DFT results

Q: What does r2SCAN-D4//PBE0-D3(BJ) give for the gas-phase reaction Co(CO)2(NO)(OH2) → Co(CO)2(NO) + H2O (remark: this method missed its lab check; the program warned about an electronic state)?
A: The reaction enthalpy for bond cleavage at 298 K is 60.9 kJ/mol.

Task: estimate the RPBE//rev-vdW-DF2 result for loss of one H atom from adsorbed CNH2 to the surface, forming CNH* and H*, on Al-terminated RuAl(100) (remark: not checked against measurements).
Answer: ΔEr (each adsorbed species calculated separately) -0.40 eV

Q: What does ωB97M-V//ωB97X-D3(BJ) give for bond cleavage in gaseous GeF2(NH2)2⁻ yielding GeF(NH2)2⁻ and a neutral F atom (remark: not checked against measurements)?
A: The dissociation energy at 0 K is 3.53 eV.

Task: estimate the DD-r2SCAN result for a P_{Ge}-P_{Ge} pair in Ge (global-minimum configuration found for each charge state) (remark: the pair may not be bound).
Answer: min eig(Pij), elastic dipole tensor, q = +2, EF − E_VBM = 0 (positive for expansion) -2.2 eV, median eigenvalue of Pij for q = +2 and EF = Ev (positive = lattice expansion) -1.9 eV and largest eigenvalue of the defect force-dipole tensor at charge +2, with the Fermi level at the valence band edge (positive when the defect expands the lattice) -1.9 eV

Q: What does LAK on r2SCAN geometries give for an O atom (bonded to 2 Ga and 2 Zn; 3.97 Å from the defect) at an O vacancy (charge +2; the missing O was bonded to 3 In and 1 Zn; nearest metals In at 1.8 Å, Zn at 2.2 Å, In at 2.4 Å, In at 2.6 Å and Zn at 3.3 Å) in a-InGaZnO4 obtained at a quenching rate of 270 K ps⁻¹ (remark: such values missed their lab check; a learned potential made the glass; includes a lasting rearrangement of the glass)?
A: The nuclear quadrupole coupling constant C_Q of ¹⁷O is -2.86 MHz.

Task: estimate the DD-RSH-CAM result for Er on Zn's site in wurtzite ZnO in P63mc.
Answer: dNN(Er–O) at q = +1 2.11 Å and off-centre displacement of the Er atom at charge +1 0.06 Å

Task: estimate the HSE result for F on O's site in HfO2 in Pca21 (on the O site with 3 Hf neighbours at a mean 2.10 Å, net spin 0 μB at charge +1 and 1 μB at charge 0) (remark: one charge is never the lowest (negative U); such values missed their lab check).
Answer: relaxation energy in charge state +1, from the equilibrium geometry of charge state 0 1.25 eV, HR factor, q = +1, starting at the q = 0 geometry 34, ħΩ (charge +1, +1/0 configuration coordinate) 31 meV, ħΩ (charge 0, +1/0 configuration coordinate) 29 meV and FWHM at 0 K of the luminescence from hole capture by a centre of charge 0 0.56 eV

Task: estimate the HSE06 on r2SCAN geometries result for a Zn atom (bonded to 4 O; 3.68 Å from the defect) at an O vacancy (charge 0; the missing O was bonded to 2 In, 1 Ga and 1 Zn; nearest metals Ga at 1.8 Å, In at 2.1 Å, In at 2.1 Å, Zn at 2.5 Å and Ga at 3.5 Å) in amorphous In-Ga-Zn oxide (In:Ga:Zn = 5:1:3) (remark: such values missed their lab check; a learned potential made the glass; the sign means little, as η is near 1).
Answer: ⁶⁷Zn NMR quadrupolar coupling parameter C_Q 16.9 MHz

Task: estimate the r2SCAN with spin–orbit coupling + Boltzmann transport with a constant relaxation time result for Ni5Sb2 in C2/m, #12 (r2SCAN-relaxed structure, b < c < a) (remark: the same calculation in r2SCAN missed its lab check on Hall coefficients for a constant mean free path; the mean Hall coefficient's sign depends on the scattering that is assumed).
Answer: ordinary ⟨RH⟩ (295 K, B → 0, orientation average) 0.476 ×10⁻¹⁰ m³/C

Task: estimate the r2SCAN+rVV10//rev-vdW-DF2 result for SiICH2CHCH2* ⟶ SiCH2CHCH2* + I* at the Si-terminated (011) facet of PtSi (lattice constants b < a < c) (remark: not checked against measurements).
Answer: ΔEr (each adsorbed species calculated separately) -0.28 eV

Task: estimate the HISS result for interstitial O in amorphous In-Ga-Zn-O with an In:Ga:Zn atomic ratio of 3:1:2 (at a site where it rests at charge 0 as a peroxide ion, with O bonded to Zn at 2.02 Å, and O bonded to Zn at 1.93 Å, Ga at 1.98 Å, In at 2.39 Å, Fermi level at the conduction band minimum, against ½O2) (remark: a learned potential made the glass; not checked against measurements, and a related check on crystals missed; one site in one model).
Answer: E^f (q = 0) 1.36 eV and E^f (q = -2) -1.17 eV

Task: estimate the DD-PBE0 on HSE06 geometries result for a Ge_{Si}-H_{i} pair in Si (charge 0, spin 1/2, about C3v symmetry, nucleus: Ge with 1 H at 1.71 Å and 3 Si at 2.36 Å, part of the defect and with the most spin) (remark: this charge is never the stable one; probably depends on the cell's size; the isotropic part lacks core polarization).
Answer: isotropic component of the germanium-73 hyperfine tensor -28.7 MHz and b(⁷³Ge) (hyperfine tensor with A∥ = a + 2b) -9.15 MHz

Q: What does r2SCAN with HSE06 band edges give for Sr on Ta's site in B-Ta2O5 in C2/c (in the growth that favours it most, with chemical potentials relative to the elements of -7.14 eV for Sr and -8.07 eV for Ta) (remark: not converged with the cell's size; not checked against measurements)?
A: The formation energy E_f of the defect with charge +3 for a Fermi level at the top of the valence band is 4.13 eV, the formation energy E_f of the defect with charge +2 for a Fermi level at the top of the valence band is 5.09 eV, the formation energy E_f of the defect with charge +1 for a Fermi level at the top of the valence band is 5.46 eV, the formation energy E_f of the defect with charge 0 for a Fermi level at the top of the valence band is 7.06 eV, the formation energy E_f of the defect with charge -1 for a Fermi level at the top of the valence band is 8.02 eV and the formation energy E_f of the defect with charge -2 for a Fermi level at the top of the valence band is 10.17 eV.

Q: What does r2SCAN molecular dynamics give for one impact of a neutral 25 eV Ar atom on Mo(110), with half a layer of O in threefold hollows (2×1) (incident along the normal, on a line that passes 0.72 Å from O 1.1 Å above the top and 0.97 Å from Mo 0.1 Å below the top, slab at 0 K) (remark: one trajectory, not a mean)?
A: The final Ek(remaining atoms) at t = 314 fs is 5.98 eV, the ΔE_pot at end of run (314 fs) is 6.92 eV and the E_diss (damping into the surrounding solid, end of the 314 fs run) is 7.52 eV.

Q: What does rev-vdW-DF2 give for an adlayer of AlF on Al/Co-terminated CoAl(110) (0.91 nm² cell)?
A: The work function Φ at 1.1 nm⁻² is 5.49 eV, the average net Bader charge on each adsorbate at 1.1 nm^-2 is 0.74 e, the work function Φ at 6.6 nm⁻² is 4.59 eV, the average net Bader charge on each adsorbate at 6.6 nm^-2 is 0.76 e, the work function Φ at 8.8 nm⁻² is 4.34 eV and the average net Bader charge on each adsorbate at 8.8 nm^-2 is 0.65 e.

Q: What does GGA-PBEsol give for Pt_{i} migration in β-Ga2O3 in C2/m, #12 (path: the lowest for long-range travel along one line, charge 0) (remark: not checked against measurements)?
A: The migration barrier Em is 0.87 eV, the migration volume (positive if pressure raises the barrier) is 2.2 Å3, the strain derivative of the migration barrier for biaxial strain in the (001) plane (tensile positive) is -26 meV/% and the change in migration barrier per unit tensile strain, uniaxial stress along [100] is -7 meV/%.

Task: estimate the transition-state theory on r2SCAN+rVV10 result for RuO4 adsorbed on a-Al2O3 surface covered with fluorine at 7.2 atoms/nm² (surface cell area 1.11 nm², p = 10 Pa) (remark: not checked against measurements; one patch of a glass that a learned potential made; the slab has a lower form).
Answer: log10 of the equilibrium fractional coverage by the intact molecule at 250 °C, ignoring reactions -3.8

Task: estimate the r2SCAN (VASP) result for Cd on Ru's site at the intrinsic stacking fault on (111) in Ru in Fm-3m, #225.
Answer: Bader charge of Cd at the site nearest the fault plane 0.3 e, distance from Cd on the site closest to the fault plane to its nearest Ru neighbor 2.723 Å, off-site shift Δr(Cd) at the site closest to the fault 0.08 Å, net atomic charge of Cd from Bader analysis, far from the fault 0.3 e, minimum Cd–Ru distance far from the fault plane 2.765 Å and off-center displacement of Cd far from the fault 0.00 Å

Q: What does rev-vdW-DF2 give for the band of the bend of OH bonded to Si (the highest in wavenumber of 3 such; one mode per cell) at the reacting site after the step O-H* + Hf(OMe)4 → O-Hf(OMe)3* + MeOH on α-cristobalite SiO2(101) surface with 4.9 single silanol groups per nm² (simulation cell of 1.6 nm²) (remark: such values missed their lab check in r2SCAN+rVV10; the product may have lower forms)?
A: The harmonic frequency ω is 1064 1/cm.

Task: estimate the PBEsol + a wind-force scattering model result for the jump of one host Os atom into a neighboring Os vacancy in OsAl in Pm-3m, #221 (d = 3 Å, Δ(x, y, z) = (1, 0, 0) in fractional coordinates) (remark: the same calculation in r2SCAN missed its lab check; its sign is often wrong in transition metals).
Answer: electromigration wind-force coefficient K, Z*_wind × ρ, with j parallel to the jump vector (negative = force in the direction of electron flow) -91 μΩ-cm

Q: What does r²SCAN give for an In atom (bonded to 5 O; to 6 O without the defect; 2.63 Å from the defect) at an O vacancy (charge 0; the missing O was bonded to 3 In and 2 Zn; nearest metals In at 1.5 Å, Zn at 2.2 Å, Zn at 2.3 Å, In at 2.6 Å and In at 2.6 Å) in amorphous oxide of In and Zn in the atomic ratio 1:5 (remark: not checked against measurements; a learned potential made the glass; with the core hole its sign may differ)?
A: The initial-state chemical shift of the In 1s binding energy from its mean in the defect-free film is -0.42 eV and the initial-state In 1s core-level shift (CLS) from the same atom's binding energy in the pristine structure is 0.34 eV.

Q: What does r²SCAN give for an O atom (bonded to 3 Ga; 2.70 Å from the defect) at interstitial H (charge -1; as H on metal; nearest metals Ga at 1.5 Å, Ga at 2.5 Å, In at 2.5 Å, Ga at 3.0 Å and Ga at 3.2 Å) in amorphous oxide of In and Ga in the atomic ratio 1:5 (remark: not checked against measurements; a learned potential made the glass; usually not the lowest form at this charge; includes a lasting rearrangement of the glass; without the cell's charged background, about 0.2 eV higher per unit of positive charge; with the core hole its sign may differ)?
A: The initial-state chemical shift of the O 1s binding energy from its mean in the defect-free film is -0.19 eV and the initial-state O 1s core-level shift (CLS) from the same atom's binding energy in the pristine structure is 0.10 eV.

Q: What does B2GP-PLYP-D3(BJ)//ωB97X-D3(BJ) give for the gas-phase dissociative ionization e⁻ + SnH3(iPr) → SnH2(iPr)⁺ + H + 2 e⁻ (remark: not checked against measurements)?
A: The Eth (thermochemical, 0 K) is 10.00 eV.

Task: estimate the RPBE result for Si on Rh's site paired with one Rh vacancy in RhSi in P2_13, #198 (remark: not checked against measurements).
Answer: binding energy Eb (Rh vacancy and Si on Rh's site, energy cost of separating the pair) -0.05 eV

Task: estimate the RPBE ΔSCF on r2SCAN+rVV10 geometries result for an N atom (bonded to 2 C and Sn, and to Si of the surface; N-C 1.46 to 1.47 Å, N-Sn 2.46 Å, N-surface Si 1.86 Å; one of 2 alike) of intact adsorbed Sn(NMe2)4 on clean CoSi2(111) surface with Si–Co–Si trilayer termination (at a coverage of 0.91/nm²) (remark: its lab check passed, but had no case like this; partly dissociated, with a bond stretched by over 18%; at best metastable, as a reacted form is lower).
Answer: binding energy Eb of the nitrogen 1s level with respect to the Fermi energy after calibration to one experimental line 398.53 eV

Task: estimate the r²SCAN result for monoclinic (P21/c) HfO2 with Zr on 75% of the cation sites, with the dopants filling adjacent cation planes in turn, normal to the polar phase's b axis (stress-free, Zr24Hf8O64 cell) (remark: not checked against measurements).
Answer: total energy relative to the ferroelectric orthorhombic phase (Pca21) -52.9 meV per formula unit

Task: estimate the transition-state theory on optB88-vdW//r2SCAN+rVV10 result for (1-ethyl-1,4-cyclohexadiene)(ethylbenzene)ruthenium adsorbed on a full inhibitor layer of bis(dimethylamino)dimethylsilane (bound by SiMe2(NMe2)2 → SiC4H12N* + C2H6N*; 1.1 per nm²) on bare TiN(100) (1.78 nm² cell, gas at 10 Pa) (remark: not checked against measurements; its electronic state is in doubt; with estimated vibrations).
Answer: log10 of the equilibrium fractional coverage by the intact molecule at 250 °C, ignoring reactions -6.7

Q: What does rev-vdW-DF2 on r2SCAN+rVV10 geometries give for one Kr atom in SiBCN glass (H atomic fraction 8%, model stoichiometry Si28B24N54C8H10) (most stable site in a single supercell, center 3.1 Å from the nearest unperturbed host atom, shortest guest–host distance d(Kr–H) = 3.17 Å) (remark: not checked against measurements; the glass is a bond-switching model; bonds of the glass change; counted from a lower form of the glass)?
A: The incorporation energy relative to the isolated gas species (negative if bound) is -0.26 eV.

Task: estimate the DFT-LDA result for tetragonal (P42/nmc) HfO2 with Sr on 6.25% of the cation sites and compensating vacancies on 3.12% of the O sites, with the dopants filling adjacent cation planes in turn, normal to the polar phase's c axis (stress-free, Hf30Sr2O62 cell) (remark: not checked against measurements; the tetragonal cell is distorted, and is tetragonal only on average).
Answer: shortest pseudocubic lattice parameter 5.050 Å, intermediate pseudo-cubic cell parameter 5.062 Å and maximum pseudocubic lattice parameter 5.091 Å

Q: What does rev-vdW-DF2 give for a 4-layer stack of InSe in AbbA BccB CaaC AbbA stacking (site order bottom to top, uppercase = anion, symmetric double-gate doping, Tel = 300 K, fixed ions, ΔV = V_vac(top) − V_vac(bottom), each extrapolated to the midplane of the outermost atoms) (remark: the same calculation in r2SCAN+rVV10 missed its lab check)?
A: The potential step at a hole density of 3×10¹³ cm⁻² is -19.1 mV, the potential step at a hole density of 1×10¹³ cm⁻² is -20.8 mV, the potential step at a hole density of 0.3×10¹³ cm⁻² is -21.7 mV, the electrostatic potential step without doping is -22.2 mV, the potential step at an electron density of 0.3×10¹³ cm⁻² is -25.5 mV and the potential step at an electron density of 1×10¹³ cm⁻² is -30.5 mV.

Task: estimate the RPBE result for H at the Mo(110)/β-Si3N4(0001) coincidence interface (areal solute density 1/1.05 nm⁻², commensurate 15:2 surface cells, θ = 19.5°, ε(Si3N4) = 3.6%, 1.5%) (remark: the same calculation in r2SCAN missed its lab check; an idealized interface, with no sites tried inside the Si3N4; the fracture surfaces are metastable).
Answer: change in Griffith work of interfacial separation per solute atom (Rice-Wang, negative if embrittling), solute on the molybdenum fracture surface -0.30 eV

Task: estimate the PBE0-D3(BJ)/SMD//B3LYP-D4 result for H3O⁺-mediated Ge–O bond hydrolysis in GeH2(SiH3)–OH (SiGe cluster model) in aqueous solution (extra explicit waters: 3, etchant: 1 M, mechanism: associative) (remark: this method missed its lab check; the change with temperature is unreliable).
Answer: common logarithm of the transition-state theory (TST) rate per bond per second in 1 molar etchant at 80 °C 6.7 and common logarithm of the transition-state theory (TST) rate per bond per second in 1 molar etchant at 160 °C 6.1